First-principles data

With DFT (r2SCAN), we obtain for HfNi6Sn (space group P4/mmm) a bulk modulus B of 192 GPa.
With DFT (r2SCAN), we obtain for LiYbSb (space group Pnma) a bulk modulus B of 40 GPa.